We ran r²SCAN on Hᵢ-Na(Zn) in wurtzite zinc oxide (q = 0) (remark: such values missed their lab check, which had only other elements) and found that its initial-state Zn 2p core-level binding-energy shift relative to the perfect crystal (single atom 2.3 Å from the defect center, lower value of the 2 inequivalent sites at that distance) is 0.47 eV, its initial-state ΔE_B(Zn 2p) w.r.t. perfect crystal (avg. of 2 atoms at r = 2.3 Å from defect center, higher-valued of 2 site types at this r) is 0.56 eV, its initial-state chemical shift of the Zn 2p binding energy with respect to the defect-free host, averaged over 3 atoms located 4.0 Å from the center of the defect is 0.17 eV and its initial-state Zn 2p core-level shift ΔE_B with respect to the perfect crystal for the atom at 4.8 Å from the defect centre is -0.23 eV.